Computed values

K3NpO2F5 [I41/a] by r2SCAN+U -> V_zz at the O nucleus 3.38 ×10²¹ V/m², asymmetry parameter of the electric field gradient at O 0.18, magnitude of e²qQ/h at the O site 2.09 MHz, frequency of the uppermost O NQR line 0.624 MHz